First-principles data

[r²SCAN] O-deficient site (V_O) with added N close to the a-Hf₀.₅Zr₀.₅O₂/a-SiO₂ interface, 1.2 Å into the amorphous Hf0.5Zr0.5O2 from interface 1 (remark: one site in one model; a nearby site is lower; a lower state of another sort isn't counted; a lower structure may be missing; the defect moves or rebonds away from this site; includes a wider rearrangement of the stack; its depth differs with its charge; not checked against measurements): binding energy with respect to atomic N (positive = exothermic binding), q = +2 → +2 = 2.49 eV
[HSE06] N-decorated regular Si-Si bond near the SiO₂/Si(001) interface, 0.2 Å into the amorphous SiO2 from interface 2 (remark: one site in one model; the defect moves or rebonds away from this site; not checked against measurements): N binding energy with respect to the isolated atom, Fermi energy at the valence-band edge of Si (positive if binding is favourable) = 5.66 eV, N binding energy with respect to the isolated atom, Fermi energy at the centre of the Si band gap (positive if binding is favourable) = 5.09 eV
[HISS] (V_O + N) near the interface of monolayer WS₂ with an overlying amorphous HfO₂ film, 1.1 Å into the amorphous HfO2 from interface 1 (remark: one site in one model; not checked against measurements): binding energy with respect to atomic N (positive = exothermic binding), q = +1 → +1 = 4.48 eV
[r²SCAN] an O vacancy with added N near the interface of amorphous Al2O3 on β-Ga2O3(-201), 1.1 Å into the amorphous Al2O3 from interface 1 (remark: one site in one model; a lower structure may be missing; a lower electronic state wasn't relaxed; not checked against measurements): binding energy (positive if bound) relative to a free N atom (Fermi level at the VBM of β-Ga2O3) = 3.29 eV
[r²SCAN] O-deficient site (V_O) with added N close to the a-ZrO₂/a-Al₂O₃ interface, 0.1 Å into the amorphous Al2O3 from interface 1 (remark: one site in one model; the defect moves or rebonds away from this site; a lower structure may be missing; includes a wider rearrangement of the stack; its depth differs with its charge; not checked against measurements): binding energy with respect to atomic N (positive = exothermic binding), q = +2 → +2 = 1.07 eV
[HSE06] oxygen vacancy with an added nitrogen atom near the interface of Al₂O₃ deposited on Al₀.₂₅Ga₀.₇₅N(0001), 1.1 Å into the amorphous Al2O3 from interface 2, the N face, (000-1), of Al0.25Ga0.75N against Al2O3 (remark: one site in one model; the defect moves or rebonds away from this site; not checked against measurements): binding energy with respect to atomic N (positive = exothermic binding), q = +1 → +1 = 5.42 eV, binding energy with respect to atomic N (positive = exothermic binding), q = 0 → 0 = 5.99 eV, binding energy with respect to atomic N (positive = exothermic binding), q = -1 → -1 = 7.83 eV, binding energy relative to an isolated N atom with the Fermi level at midgap of Al₀.₂₅Ga₀.₇₅N (positive = bound) = 5.99 eV, E_b vs. free N atom (E_F = E_c of Al₀.₂₅Ga₀.₇₅N, > 0 if bound) = 7.56 eV
[HISS] an O vacancy with added N near the interface of amorphous ZrO2 on amorphous SiO2, 1.2 Å into the amorphous ZrO2 from interface 1 (remark: one site in one model; not checked against measurements): binding energy with respect to atomic N (positive = exothermic binding), q = 0 → 0 = 5.64 eV, E_b(N) at E_F = E_C of a-ZrO₂ (vs. free N atom, E_b > 0 means bound) = 8.92 eV
[r²SCAN] V_O–N pair near the orthorhombic HfO₂(100)/amorphous SiO₂ heterointerface, 0.3 Å into the orthorhombic HfO2 from interface 1 (remark: one site in one model; the defect moves or rebonds away from this site; includes a wider rearrangement of the stack; not checked against measurements): binding energy (positive if bound) relative to a free N atom (Fermi level at the VBM of orthorhombic HfO2) = 6.01 eV